Simulation summary

compound	space group	case	theory	remark	result
SrPb₃S₄	No. 65	substitutional Cl impurity at the S site (Cl_S) (next to 5 Pb and 1 Sr), 1 out of 16	r²SCAN	-	theoretical widest gap near the Fermi level 1.080 eV; theoretical gap between filled and empty levels 0.000 eV
Pb2Sn2HgS5	Cm	(010) surface, 8.3 Å film	HSE	-	surface energy 0.1 J/m2
CaSnTeO₆(112̄0)	No. 149	t_film = 5.3 Å	GGA-PBEsol	-	surface energy 1.3 J/m2
InAlPSb	No. 160	neutral P monovacancy (V_P) (next to 3 Al and 1 In), periodic cell with 32 atoms	r2SCAN+D3(BJ)-ATM	doubtful: the moment doesn't fit the electron count, so bands are partly filled on this k-mesh	net spin moment of the cell 0.636 μB; largest spin moment on one atom 0.095 μB
Fe₇Ni	No. 139	neutral Ni on the Fe site (Ni_Fe) (site 2 of 3), periodic cell with 32 atoms	r2SCAN+rVV10	-	density of states within about 0.4 eV of the Fermi level 0.564 states/eV per atom; spin polarisation near the Fermi level -53.82 %; net spin moment of the cell 78.35 μB; largest spin moment on one atom 2.966 μB
mu-Ta₇Ni₆(101̄1)	-	t_film = 4.2 Å	HSE	doubtful: it includes the strain energy of another functional's geometry	surface energy 2.9 J/m2
Ca3MnN3	Cmcm	neutral N vacancy (6-fold site), 56-atom cell	r2SCAN+rVV10	-	largest spin moment on one atom 2.934 μB
InAlTe₃(010)	No. 14	t_film = 12.2 Å	mBEEF	doubtful: it includes the strain energy of another functional's geometry	surface energy 0.1 J/m2
Li3BaNb4O12	Im-3	-	rMS-RPBEl	-	density of states within about 0.4 eV of the Fermi level 0.139 states/eV per atom
NbW₃Mo₆(010)	No. 11	t_film = 4.4 Å	r²SCAN	-	density of states within about 0.2 eV of the Fermi level 1.009 states/eV per atom
Ta₄MoCr	No. 123	-	r²SCAN	-	density of states within about 0.2 eV of the Fermi level 1.011 states/eV per atom
Ta4CN	C2/m	(010) surface, 9.3 Å film	HISS	-	density of states within about 0.2 eV of the Fermi level 0.375 states/eV per atom
AgCu₃(110)	No. 123	t_film = 5.7 Å	HSE	-	work function 4.3 eV
RuCo₂PtAl₄	No. 65	neutral Al on the Ru site (Al_Ru), 32-atom supercell, elemental reference states	GGA-PBEsol	-	defect formation energy 1.9 eV
ordered GaAs₀.₄Sb₀.₆(100)	No. 119	t_film = 6.3 Å	HSEsol	-	electron affinity 4.5 eV
TaVW4Mo2	P-4m2	Zr substituting for Ta, 1 in 4	BEEF-vdW	-	density of states within about 0.4 eV of the Fermi level 0.509 states/eV per atom